{"compound": "tetragonal Na2HgSI", "space_group": "P4/mmm", "method": "WC", "bulk modulus [GPa]": 23}
{"compound": "monoclinic In4Al2As3N3", "space_group": "Cm", "method": "PET-MAD-S 1.6 (machine-learned potential)", "bulk modulus [GPa]": 92}
{"compound": "orthorhombic aluminum gallium arsenide (Al2GaAs3)", "space_group": "Cmc2_1", "method": "PBE", "bulk modulus [GPa]": 65}
{"compound": "rock-salt YN", "space_group": "Fm-3m", "method": "PBE", "bulk modulus [GPa]": 160}
{"compound": "orthorhombic calcium hafnium silicide (CaHfSi2)", "space_group": "Amm2", "method": "MACE-MPA-0 (machine-learned potential)", "bulk modulus [GPa]": 95}
{"compound": "Ti2VMoN2", "space_group": "Imm2", "method": "PET-OMAD-S (machine-learned potential)", "bulk modulus [GPa]": 198}
{"compound": "orthorhombic hafnium titanium nitride (HfTiN2)", "space_group": "Pmmn", "method": "SevenNet-0 (machine-learned potential)", "bulk modulus [GPa]": 290}
{"compound": "Zn5Se4Te", "space_group": "R3m", "method": "LDA", "bulk modulus [GPa]": 67}
{"compound": "orthorhombic yttrium scandium nitride (YSc2N3)", "space_group": "Pmmm", "method": "PET-OMat-S (machine-learned potential)", "bulk modulus [GPa]": 175}
{"compound": "rock-salt InSe", "space_group": "Fm-3m", "observed": "bulk modulus 51.2 GPa (rock-salt, high-pressure phase, extrapolated to zero pressure, powder XRD)", "method": "MACE-MPA-0 (machine-learned potential)", "bulk modulus [GPa]": 34}
{"compound": "monoclinic ruthenium cobalt silicide (RuCoSi2)", "space_group": "P2_1", "method": "PET-OMat-S (machine-learned potential)", "bulk modulus [GPa]": 203}
{"compound": "monoclinic SnGeSi4O12", "space_group": "C2", "method": "MACE-MPA-0+D3(BJ) (machine-learned potential)", "bulk modulus [GPa]": 40}
{"compound": "trigonal NiCuAl intermetallic", "space_group": "P3m1", "method": "EAM (force field)", "remark": "doubtful: it relaxed to a cell whose proportions differ from the given one's by over 8%", "bulk modulus [GPa]": 67}
{"compound": "hexagonal MgAu2Al intermetallic", "space_group": "P6_3/mmc", "method": "PBE", "bulk modulus [GPa]": 100}
{"compound": "orthorhombic Cu2InAl3 intermetallic", "space_group": "Fmm2", "method": "PET-OMat-S (machine-learned potential)", "bulk modulus [GPa]": 83}
{"compound": "orthorhombic Ba2HgBi2 intermetallic", "space_group": "Ibam", "method": "MACE-MPA-0 (machine-learned potential)", "bulk modulus [GPa]": 23}